compound & space group & case & functional & remark & result \\
\hline
Mg$_4$In$_2$N (magnesium indium nitride) & I4$_1$/amd & (110) slab, 7.7-Å-thick slab & LDA & - & workfunction 3.84 eV \\
CaCu2AlS4 & I-42m & Cd substituting for Al, 1 in 4 & PBEsol & - & electronic density of states near the Fermi level (within about 0.4 eV) 0.320 states/eV per atom \\
Ag$_4$Al$_3$GaSe$_8$ (silver aluminum gallium selenide) & P1 & - & r2SCAN+SOC & doubtful: it includes the strain energy of another functional's geometry & mixing enthalpy with respect to Pna21 AgAlSe$_2$ and Pna21 AgGaSe$_2$ 0.722 meV/atom \\
YC$_3$O$_6$H$_3$ & R3m & Va$_{C}^{0}$, supercell size: 26 atoms & HSE06 & - & maximum host-atom displacement Δr$_{max}$ 0.752 Å \\
Ba2GeO2S2 & P21/m & - & HSE06 & - & shortest interatomic distance 1.768 Å \\
Ag$_2$SiAs$_2$ & I$\bar{4}$2d & - & r2SCAN & - & calculated direct band gap 0.373 eV \\
intermetallic Cr$_2$Ru & Fd$\bar{3}$m & He$_{i}^{0}$, supercell size: 24 atoms & PBEsol & - & electronic density of states near the Fermi level (within about 0.4 eV) 0.791 states/eV per atom \\
ErSF (100) surface & P4/nmm & 3.7-Å-thick slab & r2SCAN & not the ground state & largest atomic spin magnetic moment 2.900 μ_B \\
TiSnNbS$_6$ (titanium tin niobium sulfide) & Cm & Bi$_{Sn}$, 16.7% Bi doping & r2SCAN+D3(BJ)+SOC & - & electronic density of states near the Fermi level (within about 0.4 eV) 0.311 states/eV per atom \\
CaHgBr$_2$ (calcium mercury bromide) & R$\bar{3}$m & (11$\bar{2}$0) slab, 18.7-Å-thick slab & LDA & doubtful: the cells may differ in a second way, such as a distortion that only some of them made, so their differences needn't come from the stated change & EA 3.02 eV \\
intermetallic MnFeGa (110) surface & I4mm & 7.3-Å-thick slab & HSE06 & - & calculated band gap 0.00 eV \\
NiCuTe & F-43m & neutral Ni interstitial, 24-atom cell, from the pure elements & SevenNet-l3i5 (machine-learned potential) & - & defect formation enthalpy ΔH$_f$ 0.42 eV \\